Calculated properties

* TaAs (space group I41md): r²SCAN K<sub>0</sub> 188 GPa
* Ta<sub>6</sub>GeBi (space group P-1): r²SCAN enthalpy of formation -0.1 eV atom⁻¹
* Ca<sub>2</sub>MnGeO<sub>6</sub> (space group P2<sub>1</sub>/c): r²SCAN (remark: the magnetic order is undecided) site magnetic moment (max.) 2.48 μ_B, magnetisation μ<sub>0M</sub> 0.34 T, E(lowest non-FM order) − E(FM) 0.4 meV per magnetic atom
* Sc2SnGe (space group P63/mmc): r²SCAN enthalpy of formation -0.6 eV atom⁻¹
* Te2Se2O3 (space group P-62c): r2SCAN+rVV10 V/N 22 Å³ per atom
* InRhTiO<sub>5</sub> (space group P2<sub>1</sub>/c): r²SCAN enthalpy of formation -2.1 eV atom⁻¹
* InAl<sub>2</sub>BS<sub>6</sub> (space group P3<sub>1</sub>): HSE calculated band-gap energy 3.1 eV
* LiMnMoO<sub>4</sub>F (space group P-1): r²SCAN enthalpy of formation -2.4 eV atom⁻¹
* CuMgO2 (space group Pmma): r2SCAN+U calculated min. direct gap 1.41 eV
* FeAlGe<sub>2</sub> (space group R-3m): r²SCAN enthalpy of formation 0.1 eV atom⁻¹
* Ba<sub>3</sub>Sc<sub>2</sub>GeV<sub>2</sub>AsO<sub>5</sub> (space group I4mm): r²SCAN magnetic moment 0.0 μB/atom
* SiS (space group Cmcm): r2SCAN+rVV10 enthalpy of formation -0.5 eV atom⁻¹
* CsFe<sub>3</sub>W<sub>2</sub>O<sub>11</sub> (space group P321): r2SCAN+U, by a search for non-collinear orders net magnetic moment (non-collinear calculation) 0.00 μB per formula unit
* Li<sub>7</sub>VAl<sub>7</sub>Si<sub>8</sub> (space group F-43m), double counting: fixed, bands: pbesol, kelvin: 600: PBEsol+DMFT at 600 K with a fixed double counting, paramagnetic DMFT-calculated electronic gap of the paramagnet 0.0 eV, DMFT mass enhancement 1/Z 2.51, Sommerfeld coefficient γ per formula unit from DMFT 57.4 mJ/(mol K²), largest PM-state long-lived site magnetic moment along one axis calculated with DMFT 1.86 μ_B, maximum DMFT instantaneous local moment √⟨m_z²⟩ 2.54 μ_B
* Cd<sub>2</sub>BeO<sub>3</sub> (space group P6<sub>3</sub>/mcm): r²SCAN enthalpy of formation -1.7 eV atom⁻¹
* Si<sub>2</sub>Sb<sub>2</sub>Te (space group P3m1): r2SCAN+rVV10 theoretical density 5.09 g/cm3, E<sub>hull</sub> (compound itself excluded from the hull) 87 meV atom⁻¹, atomisation energy per atom 3.50 eV atom⁻¹, density of states at the Fermi level 0.10 per eV per atom
* B<sub>46</sub>C<sub>13</sub> (space group P1): r²SCAN magnetic moment 0.0 μB/atom
* LaCuSiTe<sub>4</sub> (space group P-42m), spin-unpolarized: r2SCAN+rVV10 V/N 30 Å³ per atom
* Mn2SnSb (space group Pnma): r²SCAN magnetocrystalline anisotropy field from self-consistent r2SCAN calculations 1.3 T, dimensionless magnetic hardness calculated self-consistently with r²SCAN 0.82, upper bound on (BH)_max from self-consistent r2SCAN 181 kJ/m³, magnetisation μ_0M computed with the r²SCAN functional 0.95 T
* La<sub>2</sub>Sn<sub>2</sub>O<sub>5</sub> (space group P2/c): r2SCAN+rVV10 theoretical density 6.01 g/cm3, E<sub>hull</sub> (compound itself excluded from the hull) 122 meV atom⁻¹, atomisation energy per atom 5.97 eV atom⁻¹
* CsTi3Te3 (space group P63/m): r²SCAN (remark: the magnetic order is undecided) site magnetic moment (max.) 1.30 μ_B, magnetisation μ<sub>0M</sub> 0.26 T, magnitude of the spin polarisation P at the Fermi energy 100 %, E(lowest non-FM order) − E(FM) 1 meV per magnetic atom
* Li<sub>5</sub>Cd<sub>4</sub>Al<sub>2</sub>VS<sub>12</sub> (space group C2): r²SCAN V/N 22 Å³ per atom
* Al2WO5 (space group P4/mmm): r²SCAN theoretical density 5.91 g/cm3, E<sub>hull</sub> (compound itself excluded from the hull) 222 meV atom⁻¹, atomisation energy per atom 6.31 eV atom⁻¹
* LiBe<sub>4</sub>P<sub>3</sub>(010) (space group Cmcm): r²SCAN specific surface energy 0.5 J/m2
* Ag<sub>2</sub>TaSbO<sub>6</sub> (space group C2/m): HSE calculated min. direct gap 3.09 eV
* Mg<sub>3</sub>InN<sub>3</sub>(11-20) (space group R3m): r²SCAN specific surface energy 1.5 J/m2
* Li<sub>2</sub>HfTeO<sub>6</sub> (space group R3): r2SCAN+rVV10 magnetic moment 0.0 μB/atom
* MnFe<sub>3</sub>In<sub>4</sub>O<sub>12</sub> (space group P2<sub>1</sub>/m): r2SCAN+U+rVV10 theoretical density 6.21 g/cm3, E<sub>hull</sub> (compound itself excluded from the hull) 7 meV atom⁻¹
* NaMn<sub>2</sub>P<sub>2</sub> (space group I4/mmm): r²SCAN magnetic moment 0.0 μB/atom
* NiCrO<sub>4</sub> (space group Cmcm): r²SCAN site magnetic moment (max.) 1.57 μ_B, magnetisation μ<sub>0M</sub> 0.00 T, E(lowest non-FM order) − E(FM) -15 meV per magnetic atom
* Cu2OsRe3S8 (space group I-42m): r²SCAN theoretical density 8.06 g/cm3, E<sub>hull</sub> (compound itself excluded from the hull) 123 meV atom⁻¹, atomisation energy per atom 4.86 eV atom⁻¹, density of states at the Fermi level 0.12 per eV per atom
* Ni<sub>3</sub>Fe<sub>8</sub>TeO<sub>18</sub> (space group P3): r2SCAN+U theoretical density 5.60 g/cm3, E<sub>hull</sub> (compound itself excluded from the hull) 30 meV atom⁻¹